r2SCAN predicts that YNi₂(130) surface (#63) (treated as non-magnetic) has a work function of 3.65 eV.

r2SCAN predicts that cobalt monoboride(0001) surface (#166) (treated as non-magnetic) has a work function of 5.12 eV.

r2SCAN predicts that Mo₃B(131) surface (#63) has a work function of 4.25 eV.

r2SCAN predicts that MgBe₈C₃N₂(001) surface (#119) has a work function of 2.94 eV.